Computed values

With DFT-PBEsol, we obtain for intermetallic Ag2Cu3Al2 (C2/m) (-3% strain along [001], no Poisson relaxation) (remark: without LO-TO splitting) a highest zone-center phonon of 299 cm-1. Calculations on SrIn2Se4 (I422) (on the lattice of CaIn2Se4) with DFT-r2SCAN (remark: without LO-TO splitting) yield a highest zone-center phonon of 251 cm-1.